First-principles data

Formula & Space group & Case & Method & Remark & Result \\
\hline
2H-AlN & - & B atom occupying an Al lattice site (BAl) & r²SCAN with HSE06 band edges + a polaron self-interaction correction & - & zero-phonon line (ZPL) for electron capture at q = +1 4.74 eV; relaxation energy for electron capture in charge state +1 1.35 eV; average phonon energy for electron capture in charge state +1 59 meV; lower bound on the HR factor for electron capture at charge +1 22.7; configuration-coordinate crossing-point barrier for electron capture by the +1 charge state 2.14 eV; emission FWHM at 300 K for electron capture in charge state +1 0.74 eV \\
sphalerite ZnTe & - & Pb atom occupying a Zn lattice site (PbZn) & r²SCAN+rVV10 with HSE06 band edges & - & zero-phonon line (ZPL) for electron capture at q = +1 1.65 eV; relaxation energy for electron capture in charge state +1 0.21 eV; average phonon energy for electron capture in charge state +1 16 meV; configuration-coordinate crossing-point barrier for electron capture by the +1 charge state 2.46 eV; emission FWHM at 300 K for electron capture in charge state +1 0.25 eV \\
2H-MoSe$_{2}$ & - & Ag atom occupying a Mo lattice site (AgMo) & DD-RSH-CAM & a charge may not be stable & E$_{ZPL}$ (hole capture, initial charge -2) 1.10 eV; Franck-Condon shift d$_{FC}$ for capture of a hole by a center of charge -2 0.10 eV; mean energy of the phonons coupled to hole capture by a centre of charge -2 21 meV; HR factor S, lower limit (h⁺ capture, charge state -2) 4.7; classical hole capture barrier from the configuration coordinate diagram (initial charge -2) 2.56 eV; luminescence band maximum for radiative capture of a hole by the defect with charge -2 1.00 eV \\
Al2SbAs & P-4m2 & Li on Al's site, an ordered alloy & DD-RSH-CAM & - & E$_{ZPL}$ (hole capture, initial charge -2) 0.77 eV; Franck-Condon shift d$_{FC}$ for capture of a hole by a center of charge -2 0.19 eV; mean energy of the phonons coupled to hole capture by a centre of charge -2 37 meV; HR factor S, lower limit (h⁺ capture, charge state -2) 5.1; classical hole capture barrier from the configuration coordinate diagram (initial charge -2) 0.45 eV; luminescence band maximum for radiative capture of a hole by the defect with charge -2 0.59 eV \\
rhombohedral perovskite AlLaO$_{3}$ & - & Mo atom occupying an Al lattice site (MoAl) & HSE06 & - & zero-phonon line (ZPL) for electron capture at q = +2 2.81 eV; relaxation energy for electron capture in charge state +2 1.00 eV; average phonon energy for electron capture in charge state +2 90 meV; lower bound on the HR factor for electron capture at charge +2 11.1; configuration-coordinate crossing-point barrier for electron capture by the +2 charge state 0.81 eV; E$_{em}$ (radiative e⁻ capture, initial charge +2) 1.80 eV \\
Al$_{3}$GaP$_{4}$ & P$\bar{4}$3m, No. 215 & C atom occupying an Al lattice site (CAl), atomically ordered alloy & HSE06 & a charge may not be stable; this method missed its lab check on levels & E$_{ZPL}$ (hole capture, initial charge 0) 1.76 eV; Franck-Condon shift d$_{FC}$ for capture of a hole by a center of charge 0 0.95 eV; mean energy of the phonons coupled to hole capture by a centre of charge 0 24 meV; HR factor S, lower limit (h⁺ capture, charge state 0) 40.2; classical hole capture barrier from the configuration coordinate diagram (initial charge 0) 0.17 eV; luminescence band maximum for radiative capture of a hole by the defect with charge 0 0.80 eV \\
2H-MoTe$_{2}$ & - & Ni atom occupying a Mo lattice site (NiMo) & r²SCAN+rVV10 with HSE06 band edges & this method missed its lab check on levels & zero-phonon line (ZPL) for electron capture at q = +1 0.72 eV; relaxation energy for electron capture in charge state +1 0.03 eV; emission FWHM at 300 K for electron capture in charge state +1 0.09 eV \\
luzonite-type AlGa$_{3}$As$_{4}$ & - & Ni atom occupying an Al lattice site (NiAl), atomically ordered alloy & HSE06 & a charge may not be stable; this method missed its lab check on levels & E$_{ZPL}$ (hole capture, initial charge -2) 1.42 eV; Franck-Condon shift d$_{FC}$ for capture of a hole by a center of charge -2 0.18 eV; mean energy of the phonons coupled to hole capture by a centre of charge -2 20 meV; HR factor S, lower limit (h⁺ capture, charge state -2) 9.2; classical hole capture barrier from the configuration coordinate diagram (initial charge -2) 2.08 eV; luminescence band maximum for radiative capture of a hole by the defect with charge -2 1.24 eV \\
ZnMgSe$_{2}$ & P$\bar{4}$m2, No. 115 & Hf atom occupying a Zn lattice site (HfZn), atomically ordered alloy & DD-RSH-CAM & - & E$_{ZPL}$ (hole capture, initial charge +1) 2.36 eV; Franck-Condon shift d$_{FC}$ for capture of a hole by a center of charge +1 0.41 eV; mean energy of the phonons coupled to hole capture by a centre of charge +1 30 meV; HR factor S, lower limit (h⁺ capture, charge state +1) 13.9; classical hole capture barrier from the configuration coordinate diagram (initial charge +1) 2.30 eV; luminescence band maximum for radiative capture of a hole by the defect with charge +1 1.94 eV \\
Ge$_{4}$Se$_{3}$S & P$\bar{1}$, No. 2 & Re atom occupying a Ge lattice site (ReGe), at the 2i position of the ordered alloy, a site surrounded by 1 S and 2 Se atoms at 2.53 Å on average & DD-RSH-CAM & - & zero-phonon line (ZPL) for electron capture at q = 0 0.77 eV; relaxation energy for electron capture in charge state 0 0.21 eV; average phonon energy for electron capture in charge state 0 22 meV; lower bound on the HR factor for electron capture at charge 0 9.3; configuration-coordinate crossing-point barrier for electron capture by the 0 charge state 0.38 eV; E$_{em}$ (radiative e⁻ capture, initial charge 0) 0.56 eV \\
Al$_{3}$InAs$_{4}$ & P$\bar{4}$3m, No. 215 & Bi atom occupying an In lattice site (BiIn), atomically ordered alloy & HSE06 & - & zero-phonon line (ZPL) for electron capture at q = +1 1.12 eV; relaxation energy for electron capture in charge state +1 0.13 eV; average phonon energy for electron capture in charge state +1 34 meV; lower bound on the HR factor for electron capture at charge +1 4.0; configuration-coordinate crossing-point barrier for electron capture by the +1 charge state 1.83 eV; E$_{em}$ (radiative e⁻ capture, initial charge +1) 0.99 eV \\
rhombohedral YOF & R$\bar{3}$m, No. 166 & Bi atom occupying an Y lattice site (BiY) & r²SCAN with HSE06 band edges & - & zero-phonon line (ZPL) for electron capture at q = +1 5.31 eV; relaxation energy for electron capture in charge state +1 1.04 eV; average phonon energy for electron capture in charge state +1 64 meV; lower bound on the HR factor for electron capture at charge +1 16.4; configuration-coordinate crossing-point barrier for electron capture by the +1 charge state 4.34 eV; emission FWHM at 300 K for electron capture in charge state +1 0.66 eV \\
YAG (Al$_{5}$Y$_{3}$O$_{12}$) & Ia$\bar{3}$d, No. 230 & Sr atom occupying an Al lattice site (SrAl), at the 16a Wyckoff position with 6 O nearest neighbours, average distance 1.92 Å & r²SCAN with HSE06 band edges + a polaron self-interaction correction & a charge may not be stable; this method missed its lab check on levels & zero-phonon line (ZPL) for electron capture at q = 0 4.90 eV; relaxation energy for electron capture in charge state 0 1.42 eV; average phonon energy for electron capture in charge state 0 65 meV; lower bound on the HR factor for electron capture at charge 0 21.8; configuration-coordinate crossing-point barrier for electron capture by the 0 charge state 2.13 eV; emission FWHM at 300 K for electron capture in charge state 0 0.78 eV \\
stibnite Sb$_{2}$S$_{3}$ & Pnma, No. 62 & Sn atom occupying a S lattice site (SnS), at the 4c position, 3 × Sb at ⟨d⟩ = 2.75 Å & r²SCAN+rVV10 with HSE06 band edges & - & E$_{ZPL}$ (hole capture, initial charge +1) 0.92 eV; Franck-Condon shift d$_{FC}$ for capture of a hole by a center of charge +1 0.50 eV; mean energy of the phonons coupled to hole capture by a centre of charge +1 14 meV; HR factor S, lower limit (h⁺ capture, charge state +1) 36.7; classical hole capture barrier from the configuration coordinate diagram (initial charge +1) 0.09 eV; luminescence band width at 300 K for capture of a hole by the defect with charge +1 0.38 eV \\
Al$_{8}$SbAs$_{7}$ & F$\bar{4}$3m, No. 216 & Ti atom occupying an Al lattice site (TiAl), ordered alloy, 16e, As×4 at 2.48 Å on average & r²SCAN with HSE06 band edges & this method missed its lab check on levels & zero-phonon line (ZPL) for electron capture at q = +1 0.96 eV; relaxation energy for electron capture in charge state +1 0.14 eV; average phonon energy for electron capture in charge state +1 38 meV; lower bound on the HR factor for electron capture at charge +1 3.7; configuration-coordinate crossing-point barrier for electron capture by the +1 charge state 1.20 eV; emission FWHM at 300 K for electron capture in charge state +1 0.22 eV \\
A-La$_{2}$O$_{3}$ & - & Co interstitial defect (Co$_\text{i}$) & HSE06 & a lower state may be missing; this method missed its lab check on levels & zero-phonon line (ZPL) for electron capture at q = +2 2.80 eV; relaxation energy for electron capture in charge state +2 0.95 eV; average phonon energy for electron capture in charge state +2 51 meV; lower bound on the HR factor for electron capture at charge +2 18.5; configuration-coordinate crossing-point barrier for electron capture by the +2 charge state 0.91 eV; E$_{em}$ (radiative e⁻ capture, initial charge +2) 1.86 eV \\